First-principles data

With PBEsol on r2SCAN+rVV10 geometries, we obtain for the perovskite compound SrZrO₃ (+3% biaxial strain in the (001) film plane, Pnma symmetry, axes of the pseudocubic cell with a ≤ b) (remark: not checked against measurements) a mean Born effective charge of Sr along a of 2.53 e, a mean Born effective charge of Sr along b of 2.53 e, a mean Born effective charge of Sr along c of 2.42 e, a mean Born effective charge of Zr along a of 5.85 e, a mean Born effective charge of Zr along b of 5.85 e and a mean Born effective charge of Zr along c of 6.12 e.

Calculations on the reaction Ta(N(CH3)2)4(NH3)* → Ta(N(CH3)2)4* + NH3* on N-terminated ε-TaN(10-11) with harmonic transition-state theory on optB88-vdW//rev-vdW-DF2 (remark: the same calculation in rev-vdW-DF2 missed its lab check on barriers) yield a log10 of the forward rate constant in s⁻¹ (200 °C) of 8.8, a log10 of the forward rate constant in s⁻¹ (300 °C) of 9.7, a log10 of the forward rate constant in s⁻¹ (400 °C) of 10.2 and a log10 of the backward rate constant in s⁻¹ (300 °C, per site at unit coverages) of -5.9.

Calculations on an O atom (neighbours Ga at 1.87 Å (which has 4 O), Zn at 2.12 Å (4 O), Zn at 2.12 Å (4 O), In at 2.39 Å (6 O); 3.96 Å from the defect) at an O vacancy holding one H (charge +1; as H on metal; the missing O was bonded to 2 In and 2 Zn; nearest metals In at 1.9 Å, Zn at 2.5 Å, In at 2.6 Å, Zn at 3.0 Å and Zn at 3.4 Å) in amorphous phase of In-Ga-Zn-O with 1:1:2 cation stoichiometry with HSE06 on r2SCAN geometries (remark: such values missed their lab check; a learned potential made the glass) yield a quadrupole coupling C_Q of ¹⁷O of 3.44 MHz and a field-gradient asymmetry η of 0.26.

With PBE0-D3(BJ)/SMD//B3LYP-D4, we obtain for the aqueous cleavage of the Si-N bond of Si(SiH3)(NH2)2-NHSiH3 (a cluster model of silicon-rich nitride) by water (model with 3 extra explicit waters, reacting associatively in pure water) (remark: this method missed its lab check; in ωB97M-V/SMD it lies below a neighboring minimum, so is no barrier from that side) a Gibbs energy of the third transition state relative to the separated reactants (H transfer, 25 °C) of 21.5 kJ/mol.